We ran HSE06@PBE on tetragonal K2ZnSiSe4 (space group #82) (same cell size and shape as K2CdSiSe4) and found that its computed minimum direct energy gap is 2.831 eV.
We ran PET-MAD-S 1.6 (machine-learned potential) on tetragonal LaIrIn5 (space group #123) (+0.8% (001) biaxial strain) and found that its average volume per atom is 24 Å³ per atom.